DFT results

## solid Fe(C5H3BrI)(C5H5) (C5H3BrI has SMILES Brc1c[cH-]cc1I), molecular lattice, space group P212121, primitive-cell Z = 4
rev-vdW-DF2 results
remark: this method missed its lab check on differences between like compounds; probably too high, as the crystal has no thermal expansion or disorder
ΔS_sub(298 K, 1 bar): 207 J/(mol K)

## sublimation Al2(C5H10N)2(Me)4(s) → Al2(C5H10N)2(Me)4(g) (C5H10N has SMILES [NH-]C1CCCC1), molecular lattice, space group P41212, primitive-cell Z = 4
rev-vdW-DF2 results
remark: this method missed its lab check on differences between like compounds; probably too high, as the crystal has no thermal expansion or disorder
ΔS_sub(298 K, 1 bar): 246 J/(mol K)

## the sublimation 2 CdBr2(s) → Cd2Br4(g), layered structure, space group R-3m, 1 formula unit per primitive cell
rev-vdW-DF2 results
remark: this method missed its lab check on differences between like compounds; probably too high, as the crystal has no thermal expansion or disorder; the volume may be wrong, to judge by measurements
ΔS_sub(298 K, 1 bar): 229 J/(mol K)